Computed values

Within RPA@r2SCAN, CdZn3O4 (cadmium zinc oxide) (R-3m) is found to have a heat of formation of -1.5 eV per atom.
Within vdW-DF-cx, Ti2CoRuSi2 (titanium cobalt ruthenium silicide) (R3m) (remark: doubtful: it includes the strain energy of another functional's geometry) is found to have a heat of formation of -0.4 eV per atom.
Within rVV10, FeNb2Se6 (iron niobium selenide) (C2/m) is found to have a heat of formation of -0.6 eV per atom.
Sc5PSe4 (I4/m) was studied in SevenNet-l3i5 (machine-learned potential), where its heat of formation equals -1.7 eV per atom.